We ran HSE06 hybrid DFT on a sheet of SnO and found that its theoretical band gap is 4.0 eV. We ran HSE12 on monoclinic ordered GeSe0.25Te0.75 (space group Cm) (biaxially strained by -3.6% in the (001) plane, cell otherwise fixed) and found that its theoretical band gap is 0.6 eV. We ran r2SCAN meta-GGA on Sr2ZrAu3Sb4 (space group P-4m2) (on the lattice of Sr2ZrPd3Sb4) and found that its theoretical band gap is 0.0 eV. We ran BLYP on tetragonal ordered Sn0.5Ge1.5Pb3 (space group I-4m2) and found that its theoretical band gap is 0.0 eV. We ran r²SCAN+D3(BJ) on C6F4I2 (space group P21/c) (at 1.5 GPa) and found that its theoretical band gap is 3.3 eV. We ran HSE06 hybrid DFT on monoclinic AuCaGeNaS4 (space group C2) (biaxially strained by -4.5% in the (010) plane, cell otherwise fixed) and found that its theoretical band gap is 2.6 eV. When C3H9In (space group P42/n) is calculated with rVV10, the theoretical band gap is 3.5 eV. We ran DD-RSH-CAM on rhombohedral O3PbZr (space group R-3) and found that its theoretical band gap is 4.5 eV. We ran HSE06 hybrid DFT on rhombohedral Br2IRb (space group R-3m) and found that its theoretical band gap is 3.1 eV. When triclinic C18H10Cl2O2Se2 (space group P-1) (external pressure of 4 GPa) is calculated with HSE06+D3, the theoretical band gap is 1.6 eV. When VF4 (space group P21/c) (spins alternating (001) planes) is calculated with DFT-LDA, the theoretical band gap is 0.4 eV. When SrNiSO6 (space group P312) (+0.5% biaxial strain in the (0001) plane) is calculated with HLE17, the theoretical band gap is 1.4 eV. We ran B1WC on cubic S2Sn (space group Fd-3m) and found that its theoretical band gap is 2.2 eV. As measured, S2Sn (hexagonal, P-3m1) has a band gap of 2.22 eV (300 K). When triclinic HfO2TiZr2 (space group P1) (external pressure of 1.5 GPa) is calculated with HSE03, the theoretical band gap is 0.0 eV. We ran HISS on HfTe (space group P4/nmm) (+2.4% biaxial strain in the (001) plane) and found that its theoretical band gap is 0.0 eV. When trigonal Ag2Co2In3Sb3 (space group P3m1) (external pressure of 8 GPa) is calculated with HSE06 hybrid DFT, the theoretical band gap is 0.0 eV. We ran rVV10 on monoclinic C14H24Si2 (space group C2/m) and found that its theoretical band gap is 4.4 eV. We ran HSE06 hybrid DFT on monoclinic Al3GaIn6P10 (space group Pm) ((100)-plane biaxial strain: -1.5%) and found that its theoretical band gap is 1.9 eV. When Bi2Os2O7 (space group Fd-3m) is calculated with HSE06 hybrid DFT, the theoretical band gap is 0.0 eV. We ran rev-vdW-DF2 on MoO3 (space group Cmcm) (+0.5% uniaxial strain along [010]) (remark: doubtful: the gap is so narrow that the bands may be crossed or inverted) and found that its theoretical band gap is 0.1 eV. As measured, unstrained MoO3 (α, orthorhombic) has a band gap of 3.0 eV (bulk, approximate value). We ran HSE06 hybrid DFT on Sr2Ca2Bi2Se (space group I4/mmm) (at 4 GPa) and found that its theoretical band gap is 1.1 eV. We ran WC on In2Si2O7 (space group Fd-3m) (at 15 GPa) and found that its theoretical band gap is 2.4 eV. When orthorhombic Cd3Se3TeZn (space group Pmm2) is calculated with HSE06 hybrid DFT, the theoretical band gap is 1.5 eV. When monoclinic CdFO2Sb (space group P21/m) (+2% strain applied along the [010] axis) is calculated with HSE06+D3, the theoretical band gap is 3.1 eV.